Simulation summary

Q: What does PBEsol ΔSCF on r2SCAN+rVV10 geometries give for a surface Ru atom (bonded to O and 9 Ru, and to 2 C of the adsorbate; 0.9 Å below the adsorbate-free surface's top heavy atom) beside intact adsorbed RuCpEt(CO)2 on Ru(0001), with a quarter layer of O in hcp hollows (2×2) (coverage 0.99 per nm²) (remark: its lab check passed, but had no case like this; at best metastable, as a reacted form is lower)?
A: The Ru 3d5/2 binding energy (referenced to the Fermi level, calibrated to one measured line) is 280.13 eV and the EB(Ru 3d5/2) − EB(substrate Ru 3d5/2) is 0.14 eV.

Task: estimate the PBEsol ΔSCF on r2SCAN+rVV10 geometries result for a surface Ru atom (bonded to 6 Al and 4 Ru, and to Xe of the adsorbate; level with the adsorbate-free surface's top heavy atom) beside reacted XeF2 (split into Xe (on Ru), F (on Al) and F (on Al and Ru)) on clean RuAl(110) surface (at a coverage of 1.00/nm²) (remark: its lab check passed, but had no case like this; its calibration, in a metal, may not carry over; other products may be lower).
Answer: Ru 3d5/2 binding energy (referenced to the Fermi level, calibrated to one measured line) 278.62 eV